When the NbW₄Mo(010) surface in Amm2 (7.9 Å thick layer) is calculated with HSE (remark: doubtful: it includes the strain energy of another functional's geometry), the surface energy σ is 4.06 J m-2. When the Pd₂AsTe(11-20) surface in P-6m2 (7.9 Å thick layer) is calculated with HSE (remark: doubtful: it includes the strain energy of another functional's geometry), the surface energy σ is 0.48 J m-2. We ran HSE on the TiMo₂Al₂(100) surface in P4/mbm (10.1 Å thick layer) (remark: doubtful: it includes the strain energy of another functional's geometry) and found that its surface energy σ is 3.00 J m-2. We ran SevenNet-0 (machine-learned potential) on the Co₂NiAl₅(100) surface in I4mm (4.0 Å thick layer) and found that its surface energy σ is 1.39 J m-2.